Simulation summary

| Formula | Symmetry | Method | Result |
|---|---|---|---|
| orthorhombic C4H4N2O10V4Zn | Cmcm | r²SCAN+rVV10 | average electron effective mass 4.50 mₑ |
| trigonal PbAgCsF6 | P312 | HSE06 | calculated direct gap Eg^dir 3.09 eV; calculated fundamental gap including spin–orbit effects 3.01 eV; calculated lowest direct energy gap with spin–orbit effects 3.01 eV |
| triclinic SnK2S3 | P-1 | r²SCAN+rVV10 | compression modulus 20 GPa |
| TaVMo2 | P4/mmm | r2SCAN | compression modulus 237 GPa |
| tetragonal Ga2AuPtSr | P4/nmm | r2SCAN | CIELAB lightness L* 86; colour parameter a* 0.00; b* value 1; CIE 1976 a,b chroma 1 |
| monoclinic MnO4 | P2/m | r2SCAN | shear modulus 46.9 GPa; Young's modulus (Y) 115 GPa; transverse contraction ratio 0.23; mass per unit volume 3.81 g/cc; bulk modulus B 69.8 GPa; universal anisotropy index A^U 1.8 |
| monoclinic Pt2TeSe3 | C2/m | r²SCAN+SOC | hole-band spin splitting 0.00 meV; k-linear spin-splitting coefficient of the valence band 0.00 eV Å; spin splitting of the conduction band 0.00 meV; spin-splitting parameter α of the conduction band 0.00 eV Å |
| K2HgSn | Cmcm | r2SCAN | m*_DOS (electrons) 0.78 mₑ; CB effective density of states at 300 K 1.7e+19 per cm³; splitting between the lowest and second-lowest conduction bands 0.66 eV; mh 0.66 mₑ; hole DOS mass mdh 0.75 mₑ; hole effective density of states (Nv) at 300 K 1.6e+19 per cm³ |
| monoclinic ScCd2CsBr8 | C2/m | r²SCAN+rVV10 shifted to the HSE06 gap | direct absorption edge (α = 1 μm⁻¹) 3.90 eV; calculated optical absorption onset relative to Eg 0.42 eV; direct absorption edge (α = 10 μm⁻¹) 4.42 eV; direct absorption coefficient at 589 nm 0.00 per μm; ideal PCE at 0.5 μm absorber thickness (direct transitions only) 0.1 % |
| RbK2InBr4 | P2/m | r²SCAN+rVV10 | shear modulus 7.6 GPa; Young's modulus (Y) 20.1 GPa; transverse contraction ratio 0.32; mass per unit volume 3.42 g/cc; bulk modulus B 18.1 GPa; universal anisotropy index A^U 4.4 |
| GdYC2I2 | Cm | r²SCAN+rVV10 | calculated band gap 0.0 eV |
| trigonal In2PtRh3Y2 | P3m1 | r2SCAN | calculated fundamental gap including spin–orbit effects 0.00 eV |